| Compound | Space group | System | Method | Remark | Electron affinity χ [eV] | expt. |
|---|---|---|---|---|---|---|
| rock-salt KCl | Fm3̄m | (110) slab, t_film = 15.8 Å | PBE | - | 1.44 | KCl (Fm-3m): electron affinity 0.4 eV |
| YNbO4 | P2/c | (001) surface, 10.5 Å film | PW91 | - | 3.64 | - |
| ZrO2 | - | (100) film, about 7 Å thick, with S for the outermost O | HSE06@PBE | - | 4.59 | - |
| Al₂GaP₂As | P3m1 | (112̄0) slab, t_film = 7.9 Å | PBE | - | 4.20 | - |
| rutile GeO2 | P42/mnm | (100) surface, 11.2 Å film | PBE | - | 6.57 | - |
| ordered In₀.₂₅Ga₀.₇₅P | P3m1 | (112̄0) slab, t_film = 4.0 Å | HSE06@PBE | - | 3.53 | - |
| MgZn₂S₃ | Cm | (010) slab, t_film = 17.2 Å | SCAN | - | 2.98 | - |
| BiSbSTe₂ | R3m | two-dimensional crystal, 3 layers thick | MS2 | doubtful | 5.96 | - |
| BiSbTe₃ | P2₁/m | two-dimensional crystal, thickness 1 layer | optB86b-vdW | - | 4.39 | - |
| WO₂ | P6₃/mmc | two-dimensional crystal, 2 layers thick | LDA | - | 5.33 | - |
| ordered AlTe₀.₅Se₀.₅ | R3m | two-dimensional crystal, 2 layers thick | PBEsol+D3(BJ) | doubtful | 4.06 | - |
| c-BN | - | (110) slab, t_film = 10.2 Å | vdW-DF-cx | - | 4.25 | BN (cubic, F-43m): electron affinity -0.3 eV |
| InAlAsSb | P3m1 | (11-20) surface, 8.6 Å film | r²SCAN | - | 3.81 | - |
| Mo3S4Se2 | - | neutral Mo vacancy (next to 3 S and 3 Se) in a sheet, 27-atom cell | LDA | - | 5.29 | - |
| LiAlF₄ | P4̄3m | (110) slab, t_film = 8.8 Å | HSE06@PBE | - | 2.57 | - |
| Al₄Ga₂Te₃Se₃ | - | Pb_Ga center (next to 1 Al and 3 Se) in a sheet, doped with 25% lead | PBE | doubtful | 3.93 | - |
| ZrSnS₄ | P2/m | two-dimensional crystal, 2 layers thick | r2SCAN+D3(BJ) | - | 6.33 | - |
| In₆Te₂Se₃S | Cm | two-dimensional crystal, thickness 1 layer | r2SCAN+D3(BJ) | - | 4.11 | - |
| CdZnTe2 | P3m1 | (11-20) surface, 6.6 Å film | r²SCAN | - | 3.40 | - |
| SiC | P6̄m2 | two-dimensional crystal, 3 layers thick | r2SCAN+rVV10 | - | 3.09 | SiC (4H, P63mc): electron affinity 3.7 eV |
| W2SSe3 | P21/m | sheet, 2 layers | LDA | - | 4.24 | - |
| ZrS₂ | - | neutral S_Zr center in a sheet, in-plane strain εxx = εyy = -0.75%, 36 atoms per cell | r²SCAN | doubtful | 5.20 | - |
| ordered Ga₀.₇₅Al₀.₂₅As | Cm | (010) slab, t_film = 10.2 Å | SCAN | - | 3.89 | - |
| zinc-blende GaSb | - | (110) slab, t_film = 17.3 Å | PBEsol | - | 4.10 | electron affinity 4.06 eV (single crystal, (110) face, photoelectric threshold minus gap) |